DFT results

GaI3 adsorbed on the clean Cu(111) surface (coverage 1.14 per nm², intact) was studied in rev-vdW-DF2 (remark: partly dissociated, with a bond stretched by over 18%; at best metastable, as a reacted form is lower in r2SCAN+rVV10), where its shortest bond from adsorbate I to surface Cu equals 2.75 Å.